Ga₃Pt₄Sr₂Sb (space group P4̄m2), Sb_Ga⁰ (5-fold site), 30-atom cell
functional: r2SCAN+rVV10
density of states within about 0.4 eV of the Fermi level: 0.391 states/eV per atom

InNb₂ (space group I4/mmm), vanadium-on-Nb substitution, 1 in 18
functional: DFT-PBEsol
density of states within about 0.4 eV of the Fermi level: 0.904 states/eV per atom